With r2SCAN+rVV10, we obtain for single V atom on S-deficient freestanding monolayer 1T-TiS2, one S atom removed from the top surface (remark: this method missed its lab check) a saddle-point energy for passing through, measured from the free-atom limit of -2.76 eV, a relative energy of the pass-through transition state (zero: V atom in its bulk) of 2.16 eV and a transition-state energy of through-layer migration, adatom on the pristine layer as reference of 1.94 eV. Calculations on the reaction RhCp(CO)* → Rh(Cp)* + CO* on Rh(100) with harmonic transition-state theory on rev-vdW-DF2 (remark: this method missed its lab check on barriers) yield a log10 of the site-normalized backward rate constant in s⁻¹ at unit coverages, 300 °C of 11.5.